Simulation summary

monoclinic LiBS₃ in P2₁/c by r2SCAN+rVV10 => G-modulus 15 GPa, modulus of elasticity 38 GPa
tetragonal AgGaSnS₄ in I4̄ by r2SCAN+rVV10 => G-modulus 17 GPa, modulus of elasticity 43 GPa
tetragonal NbMn₃Ni₁₂ in P4/mmm by r²SCAN => G-modulus 97 GPa, modulus of elasticity 249 GPa
hexagonal MgTi₃ in P6₃/mmc by PBEsol => G-modulus 41 GPa, modulus of elasticity 107 GPa
tetragonal Zr₄Ru in I4/m by r²SCAN => G-modulus 49 GPa, modulus of elasticity 127 GPa
GdSn in Cmcm by r²SCAN => G-modulus 37 GPa, modulus of elasticity 94 GPa
monoclinic Sc₄Te₅S in C2/m by r2SCAN+rVV10 => G-modulus 26 GPa, modulus of elasticity 65 GPa
tetragonal Ti₂ON in P4/mmm by r²SCAN => G-modulus 146 GPa, modulus of elasticity 367 GPa
tetragonal Sc₂MoO₆ in P4₂/mnm by r²SCAN => G-modulus 89 GPa, modulus of elasticity 233 GPa
orthorhombic Ag₂HgSnSe₄ in Pmn2₁ by r2SCAN+rVV10 => G-modulus 11 GPa, modulus of elasticity 30 GPa
BaPdIn6 in P4/mmm by r²SCAN => G-modulus 24 GPa, modulus of elasticity 63 GPa
hexagonal Ru₂B₃ in P6₃/mmc by r²SCAN => G-modulus 190 GPa, modulus of elasticity 475 GPa
P2-type NaCoO₂ by r2SCAN+U => G-modulus 97 GPa, modulus of elasticity 243 GPa
trigonal BaSb₂O₆ in P3̄1m by r²SCAN => G-modulus 44 GPa, modulus of elasticity 114 GPa
VZn2 in I4/mmm by r2SCAN+rVV10 => G-modulus 57 GPa, modulus of elasticity 147 GPa
Hf₂InC MAX phase by r2SCAN+rVV10 => G-modulus 105 GPa, modulus of elasticity 252 GPa
trigonal Ti₆ON in P3̄1c by r²SCAN => G-modulus 102 GPa, modulus of elasticity 254 GPa
monoclinic SmMoO₄F in P2₁/c by r²SCAN => G-modulus 36 GPa, modulus of elasticity 94 GPa
tetragonal MgAl₂SnN₄ in I4̄2m by r²SCAN => G-modulus 93 GPa, modulus of elasticity 235 GPa
orthorhombic VNiP in Pnma by r²SCAN => G-modulus 107 GPa, modulus of elasticity 268 GPa
monoclinic NaBi₂FeO₆ in P2₁ by r2SCAN+U => G-modulus 56 GPa, modulus of elasticity 144 GPa
Ca2SF2 in P-3m1 by r²SCAN => G-modulus 43 GPa, modulus of elasticity 108 GPa
2H-SiC in P6₃mc by r²SCAN => G-modulus 201 GPa, modulus of elasticity 466 GPa [measured: SiC (phase not stated): shear modulus = 168 GPa (298 K); SiC (α, P63mc): Young's modulus = 450 GPa (pressureless-sintered dense commercial ceramic)]
monoclinic Li₄FeSi₂O₇ in Cc by r2SCAN+U => G-modulus 45 GPa, modulus of elasticity 115 GPa
orthorhombic Y₆GaSi₂ in Immm by r²SCAN => G-modulus 40 GPa, modulus of elasticity 99 GPa
Ta3SBr7 in Cm by r2SCAN+rVV10 => G-modulus 21 GPa, modulus of elasticity 52 GPa
hexagonal Ti₂CS in P6₃/mmc by r²SCAN => G-modulus 141 GPa, modulus of elasticity 339 GPa [measured: shear modulus = 125 GPa (211 MAX phase), Young's modulus = 293 GPa (polycrystal, sound velocity)]
tetragonal YHf₄N₅ in I4/m by r²SCAN => G-modulus 168 GPa, modulus of elasticity 414 GPa
monoclinic CaV₅O₇ in P2₁ by r2SCAN+U => G-modulus 88 GPa, modulus of elasticity 227 GPa
TeO2 in P212121 by r2SCAN+rVV10 => G-modulus 34 GPa, modulus of elasticity 76 GPa [measured: TeO2 (P41212): Young's modulus = 45 GPa; TeO2 (amorphous): shear modulus = 20.6 GPa (298 K, ultrasonic)]
tetragonal OsGa₃ in P4₂/mnm by r²SCAN => G-modulus 78 GPa, modulus of elasticity 197 GPa
Nb2Mo in I4/mmm by r2SCAN+rVV10 => G-modulus 57 GPa, modulus of elasticity 156 GPa